- TlCdInI2Br4 (space group C2): DFT-PBEsol volume 35.7 Å^3/atom
- MgCd2HgTe4 (space group P2/m): PET-OMat-S (machine-learned potential) (remark: without LO-TO splitting) ω_max(Γ) 206 1/cm
- Na2MnSnCl6 (space group R3): DFT (r2SCAN) lowest q = 0 optical phonon frequency ν_opt (minus sign if imaginary) 72.79 1/cm
- CaPd2Sn (space group R-3m), +4.5% axial strain in the [1-100] direction: hybrid DFT (HSE06) density of states N(E) averaged over approximately EF ± 0.2 eV 0.425 states/eV per atom, mean Fermi velocity ⟨vF⟩ 8.248 10⁵ m/s, uniaxial stress (+ tensile, − compressive) 4.090 GPa
- zinc-blende GaBi: hybrid DFT (HSE06) volume 32.1 Å^3/atom
- Ru3Co2Al5 (space group P4/mmm): optB88-vdW (remark: doubtful: the k-mesh, or the interpolation on it, may be too coarse) density of states N(E) averaged over approximately EF ± 0.2 eV 0.667 states/eV per atom
- Ti2Nb4NiRu5 (space group I4/mmm): PET-OMat-S (machine-learned potential) B0 210 GPa
- CaNbP (space group P4/nmm): DFT (r2SCAN) volume 20.1 Å^3/atom
- AuAlS2 (space group R-3m): DFT (r2SCAN) (remark: without LO-TO splitting) ω_max(Γ) 470 1/cm
- RbTlIn2Cl4 (space group P2/m): DFT (r2SCAN) formation energy from the elements -1.30 eV atom⁻¹
- TaRu2In (space group P4/mmm): r2SCAN+SOC volume 16.1 Å^3/atom
- Ta2HfMoP4 (space group Pmm2): DFT (r2SCAN) formation energy from the elements -0.99 eV atom⁻¹